Computed values

* reaction of MoO(OH)2Cl2 with H2O to form MoO(OH)3Cl and HCl in the gas phase: PBE0-D3(BJ)//ωB97X-D3(BJ) (remark: the same calculation in ωB97M-V missed its lab check on transition metals' reaction enthalpies) reaction enthalpy at 298 K 22.2 kJ/mol
* intergranular tin diffusion along the Σ3(111)[1-10] symmetrical tilt boundary in fcc rhodium: PBEsol (remark: the same calculation in r2SCAN missed its lab check) segregation energy from its most stable site in bulk Rh (negative if bound) -0.03 eV
* reaction 5 TiCpCl3(g) + 31/2 Si2H6(g) → Ti5Si3(s) + 5 cyclo[CH(SiH3)CHCHCHCH](g) + 15/2 SiCl2(g) + 8 H2(g) + 31/2 SiH4(g): optB88-vdW//rev-vdW-DF2 (remark: this method missed its lab check, putting depositions too far uphill) electronic reaction energy 15.13 eV, reaction free energy with each gas at 1 bar (200 °C) 5.31 eV, reaction free energy with each gas at 1 bar (300 °C) 3.49 eV, reaction free energy with each gas at 1 bar (400 °C) 1.71 eV
* aqueous cleavage of the Si-Ge bond of Si(OH)-Ge at a corner of a ten-atom cage cut from silicon and capped with H, as on a (111) face, with Si elsewhere (a cluster model of SiGe) by HF, microsolvated by 3 extra waters, 1 mol/L etchant, associative route: r2SCAN-D4/SMD//B3LYP-D4 (remark: this method missed its lab check; no saddle was found, so a constrained structure stands in for it) Gibbs energy of the second transition state relative to the separated reactants (Si-Ge breaks, 25 °C) 62.6 kJ/mol